First-principles data

Compound & Space group & Theory & Net magnetic moment [μB/atom] \\
\hline
CoAl2Cu & P-6m2, no. 187 & r2SCAN & 0.20 \\